DFT results

CoNi2Cu in P4/mmm by PBEsol -> density of states within about 0.2 eV of the Fermi level 0.783 states/eV per atom, mean Fermi velocity 3.560 10⁵ m/s, spin polarisation near the Fermi level -57.51 %, shear modulus (Hill average) 101.1 GPa, Young's modulus (Hill average) 262.2 GPa, elastic constant C11 382.5 GPa
Ba2RhPdGa(100) slab in P4/nmm, slab thickness = 8.9 Å by vdW-DF2 -> density of states within about 0.2 eV of the Fermi level 0.602 states/eV per atom
ScHfIrPd(110) slab in F-43m, slab thickness = 6.9 Å by r2SCAN+SOC -> density of states within about 0.2 eV of the Fermi level 0.692 states/eV per atom
Ta2Ni3(110) slab in P4/nmm, slab thickness = 4.4 Å by r²SCAN -> density of states within about 0.2 eV of the Fermi level 0.655 states/eV per atom